Simulation summary

Cs23AlTh12Se36 [Cm, #8] by HSE06 hybrid DFT => volume 38.4 Å³ per atom
ordered Ba0.5Sr0.25Ca0.25Cl2 [I4/mmm, #139] by r2SCAN meta-GGA => volume 29.8 Å³ per atom